Computed values

compound; symmetry; system; method; remark; mean threshold displacement energy (for any lasting damage, over 6 random directions) [eV]; lowest threshold displacement energy (for any lasting damage, of 10 directions tried) [eV]; mean threshold displacement energy (for a Frenkel pair, not necessarily of the struck atom, over 6 random directions) [eV]; lowest threshold displacement energy (for a Frenkel pair, not necessarily of the struck atom, of 10 directions tried) [eV]
SiC; F-43m; recoiling C atom, bonded to 4 Si, 184-atom cell at 0 K; r²SCAN molecular dynamics; not checked against measurements; 27.9; 18.0; 36.1; 18.0